Simulation summary

[PET-MAD-S 1.6 (machine-learned potential)] CaZrGa (space group P4/nmm) (remark: without LO-TO splitting): top zone-centre optical mode = 192 cm⁻¹
[DFT-PBEsol] hexagonal MnAl₂ (space group P6/mmm) (remark: not the ground state): lowest zone-center optical phonon frequency (negative if imaginary) = -156.9 cm⁻¹